First-principles data

Compound; Symmetry; Theory; Mean atoms-in-molecules (AIM) basin volume for Ta [Å3]; Mean atoms-in-molecules (AIM) basin volume for Cu [Å3]
Ta4Cu3; P6/mmm; DFT-r2SCAN; 16.4; 13.5